DFT results

With r2SCAN, we obtain for NbMoB (Cmcm) a worst-axis resistivity scaling figure of merit ρ_0 × λ of 14.4 ×10⁻¹⁶ Ω m².
With r2SCAN, we obtain for ScZr2B6 (P6/mmm) a D(E_F) of 0.17 per eV per atom.
With r2SCAN, we obtain for Mg5Sc7 (Cm) a stiffness coefficient c11 of 81.9 GPa, a stiffness coefficient c12 of 46.7 GPa, a stiffness coefficient c13 of 15.4 GPa, a stiffness coefficient c22 of 80.6 GPa, a stiffness coefficient c23 of 21.2 GPa and a stiffness coefficient c33 of 108 GPa.
Calculations on C13H16O3 (P21) with r2SCAN with spin–orbit coupling yield a valence-band spin splitting of 0.00 meV and a magnitude of the conduction-band spin splitting of 0.00 meV.
Calculations on MnSc3S6 (R3) with r2SCAN yield a first-neighbor distance r(Mn–S) of 2.46 Å and a first-neighbor distance r(Sc–S) of 2.54 Å.
Calculations on ordered CaIrGe0.5Si0.5 (P4mm) with r2SCAN yield a reflectance dip wavelength of 400 nm and a reflectivity at the bottom of the spectral dip of 31 %.
Calculations on O19Y2Zr8 (P-4m2) with r2SCAN yield an average Bader charge of Y of 2.17 e, an average Bader charge of Zr of 2.71 e and an average Bader charge of O of -1.37 e.
With r2SCAN, we obtain for Pd6ScTa (P4/mmm) an electric field gradient (EFG) V_zz at scandium nuclei of 0.35 ×10²¹ V/m², a Sc-site field-gradient asymmetry parameter of 0.00, a magnitude of the Sc quadrupole coupling constant of 1.86 MHz and a highest nuclear quadrupole resonance frequency of scandium of 0.398 MHz.
With r2SCAN, we obtain for AgPd8Sr3 (R3m) an ε_1 at 633 nm of -4.6 and an imaginary part of the dielectric function at 633 nm of 16.
Calculations on Au2Ba5O8 (I4/mmm) with r2SCAN yield a modulus of rigidity of 34.3 GPa, a modulus of elasticity of 91.3 GPa, a Poisson's coefficient ν of 0.33, a calculated density of 7.63 g cm⁻³, a bulk modulus of 88.9 GPa and a universal elastic anisotropy (A_U) of 2.0.
Calculations on Se3YYb (Cmcm) with r2SCAN+rVV10 yield an Yb-5d N(E_F) per eV per Yb atom of 0.025, an Yb-4f N(E_F) per eV per Yb atom of 1.38, an Y-4d N(E_F) per eV per Y atom of 0.018 and a Se-4p N(E_F) per eV per Se atom of 0.12.
With r2SCAN+rVV10, we obtain for Br8CePu3 (C2/m) a first-neighbor distance r(Pu–Br) of 2.96 Å and a first-neighbor distance r(Ce–Br) of 3.00 Å.
With r2SCAN+rVV10, we obtain for C8H10N2O3 (Cc) a density of states effective mass for electrons of 4.8 m₀, a N_c at 300 K of 2.7e+20 cm⁻³, an E_CB2 − E_CB1 of 0.00 eV, a hole effective mass m_h* of 6.3 m₀, a m_h* (DOS) of 6.4 m₀ and an effective density of states at the valence band edge at 300 K of 4e+20 cm⁻³.
Calculations on Pd3Pt (Cmmm) with r2SCAN yield a Curie transition temperature of 236 K, a T_MF of 295 K, a Curie–Weiss θ of 295 K and a magnon bandwidth of 672 meV.
With r2SCAN+rVV10, we obtain for CaHfSe3 (P6_3/mmc) an ε_1 at 633 nm of 10 and an imaginary part of the dielectric function at 633 nm of 3.4.
With r2SCAN, we obtain for the 99Ru Mössbauer spectrum of CuLaRu (Imma) a ruthenium isomer shift referenced to metallic ruthenium of -0.05 mm/s, an eQV_zz(Ru) of -0.41 mm/s, an electric field gradient (EFG) V_zz at ruthenium nuclei of -5.32 ×10²¹ V/m² and a Ru-site field-gradient asymmetry parameter of 0.37.